Simulation summary

With DFT-LDA, we obtain for AgSnSb2 (Cmmm) (remark: without LO-TO splitting) a highest phonon wavenumber at q = 0 (without LO–TO splitting) of 159 cm^-1.